Calculations on Be<sub>2</sub>Hg<sub>3</sub>Se<sub>4</sub>Te (space group Imm2) (in the unit cell of Cd<sub>3</sub>Be<sub>2</sub>Se<sub>4</sub>Te) with HSE06 hybrid DFT yield a calculated smallest direct gap of 0.632 eV.
With DFT-LDA, we obtain for ScAg5As (space group P4/mmm) (-1% biaxial strain in the (001) plane) a density of states within about 0.2 eV of the Fermi level of 0.575 states/eV per atom, an energy relative to the unstrained cell of 0.730 meV/atom and a mean in-plane stress, positive in tension of -0.527 GPa.
Calculations on carbon disulfide (space group Pbcn) with r2SCAN+D3(BJ) (remark: doubtful) yield an electron effective mass of 1.38 m_e.
With DFT (PBEsol), we obtain for Ti4W5 (space group I4/mmm) (remark: without LO-TO splitting) a highest zone-center phonon of 264 cm-1.
Calculations on ZrY<sub>2</sub>C<sub>3</sub> (space group P-3m1) with DFT (PBEsol) yield a volume of 15 Å³/atom.
With DFT (PBEsol), we obtain for InGaAsSb (space group P4/mmm) (at 0.5 GPa) a calculated band gap of 0.0 eV.
Calculations on W5MoN6 (space group P3m1) with HSE06 hybrid DFT yield a density of states within about 0.4 eV of the Fermi level of 0.554 states/eV per atom.
With LAK, we obtain for GePb<sub>8</sub>C<sub>3</sub> (space group P3m1) a density of states within about 0.4 eV of the Fermi level of 0.395 states/eV per atom.
Calculations on AlCoFe (space group P6<sub>3</sub>/mmc) with DFT (PBEsol) yield a density of 6.808 g/cm³, a mean distance to the nearest neighbour of 2.370 Å, a lattice constant a of 4.060 Å, a lattice constant c of 4.843 Å and a mean distance from the Al site to its 11 nearest neighbours of 2.519 Å.
Calculations on C12H6N2O2S2 (space group P21/c) with TASK (remark: doubtful) yield an electron effective mass of 3.24 m_e.
Calculations on Al<sub>4</sub>CuIr<sub>5</sub> (space group P4/mmm) (ε<sub>biax</sub> = -1.5% in the (001) plane) with rMS-RPBEl yield a density of states within about 0.2 eV of the Fermi level of 0.289 states/eV per atom.
With mBEEF, we obtain for HgAgRbSe<sub>2</sub> (space group I-4m2) a calculated band gap of 0.5 eV.
Calculations on Rb<sub>2</sub>SnPbAsBi (space group P3m1) (P3m1 ordered phase, 50% dissimilar pairs) with PET-OMat-S (machine-learned potential) yield a volume of 40 Å³/atom.
With DFT (PBEsol), we obtain for PtCo<sub>3</sub>Fe (space group P2<sub>1</sub>/m) (ε<sub>biax</sub> = -1.5% in the (001) plane) a volume of 11 Å³/atom.
Calculations on Mg8SeTe7 (space group R3m) with DFT (PBEsol) yield a hole mass (harmonic mean over directions) of 0.520 m_e.
With SevenNet-0 (machine-learned potential), we obtain for Ni<sub>3</sub>Zr<sub>2</sub> (space group Cmce) a formation energy of -0.4 eV/atom.